crystal & space group & system & method & remark & uniaxial stress, positive in tension [GPa] \\
\hline
trigonal Cr$_3$O & P$\bar{3}$1c & uniaxial strain ∥ [0001]: +2.4% & DFT-PBEsol & doubtful & 3.359 \\